Relaxed structures from a DFT study of the gas-phase ligand exchange Pt(CH3)2(cod) + AlI3 → Pt(CH3)(cod)I + Al(CH3)I2; cod: 1,5-cyclooctadiene

They can include metastable forms and fragments. Learned potentials proposed many of the starting structures.

The products' complex (1 Al, 10 C, 18 H, 3 I and 1 Pt atoms, singlet), relaxed in ωB97X-D3(BJ):
33
pbc="F F F"
Pt 0.214 -0.04 -0.601
C 0.918 -0.101 -2.53
H 1.577 0.758 -2.712
H 1.494 -1.022 -2.697
H 0.082 -0.061 -3.245
C 3.596 3.854 0.006
H 3.257 4.896 0.132
H 4.515 3.726 0.602
H 3.853 3.704 -1.055
C -1.135 0.398 1.275
H -0.837 1.404 1.581
C -0.303 -0.626 1.648
H 0.605 -0.342 2.187
C -0.687 -2.094 1.664
H -0.182 -2.571 2.517
H -1.764 -2.18 1.865
C -0.312 -2.843 0.376
H -0.914 -3.764 0.277
H 0.739 -3.166 0.44
C -0.439 -2.006 -0.879
H 0.072 -2.443 -1.743
C -1.508 -1.097 -1.181
H -1.693 -0.924 -2.246
C -2.722 -0.882 -0.282
H -2.964 -1.822 0.236
H -3.594 -0.659 -0.915
C -2.535 0.27 0.718
H -3.252 0.181 1.554
H -2.767 1.22 0.215
Al 2.225 2.612 0.578
I 0.119 2.729 -0.905
I 2.87 0.153 0.162
I 1.47 2.737 2.958

The reactants' complex (1 Al, 10 C, 18 H, 3 I and 1 Pt atoms, singlet), relaxed in ωB97X-D3(BJ):
33
pbc="F F F"
Pt -0.119 0.393 -0.698
C 0.633 2.137 -1.477
H 1.323 2.635 -0.783
H -0.297 2.73 -1.567
H 1.087 2.137 -2.479
C -0.924 -0.064 -2.529
H -0.541 0.516 -3.375
H -0.852 -1.135 -2.774
H -1.991 0.193 -2.4
C -0.059 1.234 1.461
H -0.053 2.31 1.256
C 1.118 0.555 1.264
H 1.986 1.132 0.934
C 1.426 -0.864 1.667
H 1.805 -0.864 2.705
H 2.263 -1.201 1.038
C 0.264 -1.866 1.537
H -0.356 -1.869 2.445
H 0.699 -2.873 1.455
C -0.633 -1.665 0.33
H -0.486 -2.37 -0.491
C -1.759 -0.88 0.265
H -2.438 -1.071 -0.572
C -2.315 0.033 1.335
H -3.032 -0.534 1.955
H -2.908 0.813 0.831
C -1.257 0.7 2.228
H -0.911 0.006 3.005
H -1.728 1.54 2.76
Al 1.931 -0.185 -2.066
I 2.104 0.281 -4.511
I 3.981 0.772 -0.983
I 2.039 -2.676 -1.768
